Computed values

- near-interface Si dangling bond with three N back-bonds at Si3N4 on both polar faces of GaN, 1.0 Å into the amorphous Si3N4 from interface 2, the N face, (000-1), of GaN against Si3N4, total charge 0, reaction: Si• + H2 → Si-H + H: LC-ωPBE + transition-state theory with a kT/h prefactor (remark: one path at one site in one model; not checked against measurements) base-10 logarithm of the zero-point-corrected forward rate in s⁻¹ at 125 °C 7.4, base-10 logarithm of the zero-point-corrected forward rate in s⁻¹ at 400 °C 9.9
- near-interface Si dangling bond with three Si back-bonds at Al2O3/Si(001), 0.9 Å into the Si from interface 1, the upper (001) face of Si against Al2O3, total charge 0, reaction: Si-H + HF → Si-F + H2: r²SCAN+rVV10 + transition-state theory with a kT/h prefactor (remark: one path at one site in one model; the bonds that change differ from those named; not checked against measurements) base-10 logarithm of the zero-point-corrected forward rate in s⁻¹ at 125 °C -8.8, base-10 logarithm of the zero-point-corrected forward rate in s⁻¹ at 400 °C 0.3, base-10 logarithm of the reverse rate constant (s⁻¹) including zero-point energy at 125 °C -9.8, base-10 logarithm of the reverse rate constant (s⁻¹) including zero-point energy at 400 °C -0.3